HSE06 predicts that an O–vacancy defect pair (ON–VB) in h-boron nitride [P6₃/mmc] (at the measured lattice, charge -1, spin 1/2, about C2v symmetry, nucleus: O with 2 B at 1.36 to 1.37 Å, part of the defect, 2.71 Å from the atom with the most spin) has a smallest-magnitude principal value of the ¹⁷O hyperfine tensor of 6.41 MHz, an intermediate-magnitude principal value of the ¹⁷O hyperfine tensor of 6.51 MHz, an oxygen-17 hyperfine interaction tensor eigenvalue farthest from zero of 7.26 MHz and a core-polarization contribution to the ¹⁷O isotropic hyperfine coupling constant of 0.00 MHz.

HSE06 gives a vacancy–vacancy defect pair (VO–VO) in IGZO (InGaZnO₄) [P2/m] (Ga and Zn ordered in rows, charge +1, spin 1/2, on the O site with 3 In and 1 Zn at a mean 2.12 Å and the O site with 3 In and 1 Zn at a mean 2.12 Å, about C2h symmetry, nucleus: O with 1 Zn at 1.98 Å and 3 In at 2.15 to 2.17 Å, 3.91 Å from the atom with the most spin, mean of 4 alike) (remark: this charge is never the stable one) a smallest-magnitude principal value of the ¹⁷O hyperfine tensor of -7.92 MHz, an intermediate-magnitude principal value of the ¹⁷O hyperfine tensor of -8.03 MHz, an oxygen-17 hyperfine interaction tensor eigenvalue farthest from zero of -13.0 MHz and a core-polarization contribution to the ¹⁷O isotropic hyperfine coupling constant of 1.12 MHz.

HSE06 gives Si on Y's site next to a vacancy of O in cubic Y2O3 [Ia-3] (charge 0, spin 1/2, on the Y site with 6 O at a mean 2.28 Å, about C1 symmetry, nucleus: O with 3 Y at 2.17 to 2.20 Å, 3.36 Å from the atom with the most spin) (remark: this charge is never the stable one) a smallest-magnitude principal value of the ¹⁷O hyperfine tensor of -4.92 MHz, an intermediate-magnitude principal value of the ¹⁷O hyperfine tensor of -5.01 MHz, an oxygen-17 hyperfine interaction tensor eigenvalue farthest from zero of -9.78 MHz and a core-polarization contribution to the ¹⁷O isotropic hyperfine coupling constant of 1.13 MHz.

HSE06 predicts that Zr at the La position (ZrLa) in hexagonal lanthanum oxide (charge 0, spin 1/2, about Cs symmetry, nucleus: O with 1 Zr at 2.17 Å and 3 La at 2.47 to 2.59 Å, 2.17 Å from the atom with the most spin) (remark: this charge is never the stable one) has a smallest-magnitude principal value of the ¹⁷O hyperfine tensor of -10.6 MHz, an intermediate-magnitude principal value of the ¹⁷O hyperfine tensor of -10.7 MHz, an oxygen-17 hyperfine interaction tensor eigenvalue farthest from zero of -15.4 MHz and a core-polarization contribution to the ¹⁷O isotropic hyperfine coupling constant of 0.61 MHz.

HSE06 gives Se at the O position (SeO) in baddeleyite (zirconia) (charge -1, spin 1/2, on the O site with 3 Zr at a mean 2.09 Å, about C1 symmetry, nucleus: O with 4 Zr at 2.15 to 2.27 Å, 2.27 Å from the atom with the most spin) a smallest-magnitude principal value of the ¹⁷O hyperfine tensor of -2.16 MHz, an intermediate-magnitude principal value of the ¹⁷O hyperfine tensor of 3.12 MHz, an oxygen-17 hyperfine interaction tensor eigenvalue farthest from zero of 4.60 MHz and a core-polarization contribution to the ¹⁷O isotropic hyperfine coupling constant of 0.45 MHz.

HSE06 gives a N–Ti defect pair (NO–TiHf) in ordered Hf₀.₅Zr₀.₅O₂ [Pc] (polar orthorhombic phase, Hf and Zr in alternate (001) planes, charge 0, spin 1/2, on the O site with 2 Hf and 1 Zr at a mean 2.11 Å, about C1 symmetry, nucleus: O with 1 Hf at 2.10 Å, 2 Zr at 2.10 to 2.23 Å and 1 Ti at 2.32 Å, 2.69 Å from the atom with the most spin) (remark: this charge is never the stable one) a smallest-magnitude principal value of the ¹⁷O hyperfine tensor of -12.8 MHz, an intermediate-magnitude principal value of the ¹⁷O hyperfine tensor of -13.0 MHz, an oxygen-17 hyperfine interaction tensor eigenvalue farthest from zero of -31.4 MHz and a core-polarization contribution to the ¹⁷O isotropic hyperfine coupling constant of 4.80 MHz.

HSE06 predicts that a Hf–vacancy defect pair (HfAl–VAl) in alpha-alumina (charge +2, spin 2, about C1 symmetry, nucleus: O with 4 Al at 1.89 to 2.04 Å, 5.11 Å from the atom with the most spin) (remark: the ground state is unsure) has a smallest-magnitude principal value of the ¹⁷O hyperfine tensor of 0.46 MHz, an intermediate-magnitude principal value of the ¹⁷O hyperfine tensor of 0.55 MHz, an oxygen-17 hyperfine interaction tensor eigenvalue farthest from zero of -29.0 MHz and a core-polarization contribution to the ¹⁷O isotropic hyperfine coupling constant of 8.22 MHz.

HSE06 gives an Ag–vacancy defect pair (AgZn–VZn) in wurtzite zinc oxide [P6₃mc] (charge +1, spin 1, about C1 symmetry, nucleus: O with 3 Zn at 2.02 to 2.03 Å, 3.65 Å from the atom with the most spin) (remark: the ground state is unsure) a smallest-magnitude principal value of the ¹⁷O hyperfine tensor of 35.9 MHz, an intermediate-magnitude principal value of the ¹⁷O hyperfine tensor of 36.3 MHz, an oxygen-17 hyperfine interaction tensor eigenvalue farthest from zero of -149 MHz and a core-polarization contribution to the ¹⁷O isotropic hyperfine coupling constant of 53.4 MHz.

HSE06 gives Y at the Ge position (YGe) in alpha-quartz germanium dioxide (charge +1, spin 1, about C1 symmetry, nucleus: O with 1 Ge at 1.70 Å and 1 Y at 2.01 Å, 3.03 Å from the atom with the most spin) (remark: a lower, rearranged state exists; the ground state is unsure) a smallest-magnitude principal value of the ¹⁷O hyperfine tensor of 0.16 MHz, an intermediate-magnitude principal value of the ¹⁷O hyperfine tensor of 0.44 MHz, an oxygen-17 hyperfine interaction tensor eigenvalue farthest from zero of -5.49 MHz and a core-polarization contribution to the ¹⁷O isotropic hyperfine coupling constant of 1.57 MHz.

HSE06 gives a C–Cu defect pair (C_{O}–Cuᵢ) in m-hafnium oxide (charge 0, spin 1/2, on the O site with 4 Hf at a mean 2.20 Å, about C1 symmetry, nucleus: O with 3 Hf at 2.05 to 2.14 Å, 2.9 Å from the atom with the most spin) a smallest-magnitude principal value of the ¹⁷O hyperfine tensor of -4.57 MHz, an intermediate-magnitude principal value of the ¹⁷O hyperfine tensor of -4.67 MHz, an oxygen-17 hyperfine interaction tensor eigenvalue farthest from zero of -16.8 MHz and a core-polarization contribution to the ¹⁷O isotropic hyperfine coupling constant of 3.15 MHz.

HSE06 predicts that Be at the Ga position (BeGa) in beta-gallium oxide (charge +1, spin 1, on the Ga site with 4 O at a mean 1.84 Å, about C1 symmetry, nucleus: O with 1 Be at 1.73 Å and 2 Ga at 1.93 to 2.13 Å, 2.67 Å from the atom with the most spin) (remark: a lower, rearranged state exists) has a smallest-magnitude principal value of the ¹⁷O hyperfine tensor of 24.6 MHz, an intermediate-magnitude principal value of the ¹⁷O hyperfine tensor of 24.8 MHz, an oxygen-17 hyperfine interaction tensor eigenvalue farthest from zero of -148 MHz and a core-polarization contribution to the ¹⁷O isotropic hyperfine coupling constant of 49.8 MHz.

HSE06 gives a N–Na defect pair (N_{O}–Naᵢ) in α-quartz silica (charge -1, spin 1/2, about C1 symmetry, nucleus: O with 2 Si at 1.59 to 1.71 Å, 1.71 Å from the atom with the most spin) (remark: this charge is never the stable one) a smallest-magnitude principal value of the ¹⁷O hyperfine tensor of -116 MHz, an intermediate-magnitude principal value of the ¹⁷O hyperfine tensor of -118 MHz, an oxygen-17 hyperfine interaction tensor eigenvalue farthest from zero of -172 MHz and a core-polarization contribution to the ¹⁷O isotropic hyperfine coupling constant of 12.7 MHz.

HSE06 gives a Ga–N defect pair (GaMg–NO) in magnesium oxide (MgO) [Fm3̄m] (charge +1, spin 1/2, about C2v symmetry, nucleus: O with 6 Mg at 2.10 to 2.14 Å, 2.92 Å from the atom with the most spin, mean of 2 alike) a smallest-magnitude principal value of the ¹⁷O hyperfine tensor of -3.12 MHz, an intermediate-magnitude principal value of the ¹⁷O hyperfine tensor of -3.13 MHz, an oxygen-17 hyperfine interaction tensor eigenvalue farthest from zero of -28.2 MHz and a core-polarization contribution to the ¹⁷O isotropic hyperfine coupling constant of 6.84 MHz.

HSE06 predicts that a N–N defect pair (NO–NO) in anatase titanium dioxide (charge +1, spin 1/2, about Cs symmetry, nucleus: O with 3 Ti at 1.93 to 1.95 Å, 3.08 Å from the atom with the most spin, mean of 2 alike) (remark: this charge is never the stable one) has a smallest-magnitude principal value of the ¹⁷O hyperfine tensor of -0.37 MHz, an intermediate-magnitude principal value of the ¹⁷O hyperfine tensor of -1.03 MHz, an oxygen-17 hyperfine interaction tensor eigenvalue farthest from zero of -3.69 MHz and a core-polarization contribution to the ¹⁷O isotropic hyperfine coupling constant of 0.62 MHz.